HfO2 (Pca21), Ta on Hf's site, charge 0, spin 1/2, about C1 symmetry, nucleus: Hf with 7 O at 2.04 to 2.23 Å, 3.5 Å from the atom with the most spin; HSE06 hybrid DFT (remark: hardly checked against measurements for such a metal; the electron may be partly the host's own; the isotropic part lacks core polarization); isotropic ¹⁷⁷Hf hyperfine coupling a: 7.95 MHz; axial ¹⁷⁷Hf hyperfine coupling b (A∥ = a + 2b): 0.27 MHz